Computed values

Calculations on an O atom (bonded to 2 In and 1 Zn; to 3 In and 1 Zn without the defect; 3.72 Å from the defect) at interstitial H (charge -1; as a hydroxyl; nearest metals Zn at 2.4 Å, Zn at 2.6 Å, In at 2.7 Å, In at 2.7 Å and Zn at 2.8 Å) in amorphous phase of In-Ga-Zn-O with 2:1:3 cation stoichiometry with r²SCAN (remark: such values missed their lab check; a learned potential made the glass; it may ionize in a larger cell; metals trap two of the electrons, and in HSE06 such forms are almost never as stable as charge +1; includes a lasting rearrangement of the glass) yield an electric quadrupole coupling constant C_Q of the O-17 nucleus of 3.97 MHz and an asymmetry parameter of the nuclear quadrupole interaction of 0.74.

With LAK on r2SCAN geometries, we obtain for an O atom (bonded to 1 Ga and 3 Zn; 3.16 Å from the defect) at interstitial H (charge -1; as a hydroxyl; nearest metals Zn at 2.5 Å, Ga at 2.7 Å, Ga at 2.8 Å, Zn at 2.8 Å and In at 2.9 Å) in amorphous InGaZnO4 (cooled at 3 K/ps) (remark: such values missed their lab check; a learned potential made the glass; metals trap two of the electrons, and in HSE06 such forms are almost never as stable as charge +1) an electric quadrupole coupling constant C_Q of the O-17 nucleus of 2.48 MHz.

With r²SCAN, we obtain for an O atom (bonded to 4 In at 2.12 to 2.24 Å) in amorphous indium zinc oxide with an atomic In:Zn ratio of 2:1 (undefected host, quenched structure no. 2) (remark: such values missed their lab check; a learned potential made the glass) an electric quadrupole coupling constant C_Q of the O-17 nucleus of -1.86 MHz and an asymmetry parameter of the nuclear quadrupole interaction of 0.54.

Calculations on an O atom (bonded to 2 In and 1 Ga at 1.84 to 2.08 Å) in amorphous phase of In-Ga-Zn-O with 10:1:1 cation stoichiometry (undefected host, quenched structure no. 4) with HSE06 on r2SCAN geometries (remark: such values missed their lab check; a learned potential made the glass) yield an electric quadrupole coupling constant C_Q of the O-17 nucleus of 6.15 MHz.

With HSE06 on r2SCAN geometries, we obtain for an O atom (bonded to 4 In; 3.94 Å from the defect) at an O vacancy (charge +2; the missing O was bonded to 4 In; nearest metals In at 2.2 Å, In at 2.4 Å, In at 2.4 Å, In at 2.7 Å and In at 4.0 Å) in In2O3 (amorphous) (remark: such values missed their lab check; a learned potential made the glass) an electric quadrupole coupling constant C_Q of the O-17 nucleus of -2.51 MHz.

Calculations on an O atom (bonded to 2 In and 1 Ga at 1.88 to 2.20 Å) in amorphous indium gallium oxide with an atomic In:Ga ratio of 1:5 (undefected host, quenched structure no. 2) with r2SCAN with semicore states (remark: such values missed their lab check; a learned potential made the glass) yield an electric quadrupole coupling constant C_Q of the O-17 nucleus of 5.46 MHz.

Calculations on an O atom (bonded to 2 In, 1 Ga and 1 Zn; 2.73 Å from the defect) at an O vacancy (charge +2; the missing O was bonded to 1 In and 2 Ga; nearest metals Ga at 2.0 Å, In at 2.1 Å, Ga at 2.3 Å, Zn at 2.7 Å and In at 3.4 Å) in amorphous In-Ga-Zn oxide (In:Ga:Zn = 3:1:1) with LAK on r2SCAN geometries (remark: such values missed their lab check; a learned potential made the glass) yield an electric quadrupole coupling constant C_Q of the O-17 nucleus of -3.37 MHz.

Calculations on an O atom (bonded to 4 In at 2.07 to 2.35 Å) in amorphous phase of In-Ga-Zn-O with 1:2:1 cation stoichiometry (undefected host, quenched structure no. 1) with LAK on r2SCAN geometries (remark: such values missed their lab check; a learned potential made the glass) yield an electric quadrupole coupling constant C_Q of the O-17 nucleus of 2.81 MHz.